Compound & Space group & Functional & Result \\
\hline
Sr(OH)2·H2O & Pc & r2SCAN+rVV10 & density ρ 3.10 g cm⁻³; ΔE vs. competing phases 29 meV/atom; atomisation energy per atom 4.13 eV per atom \\
tetragonal Cs2MoBr2Cl4 & I4/mmm & r2SCAN+U+rVV10 & E_form -1.6 eV per atom \\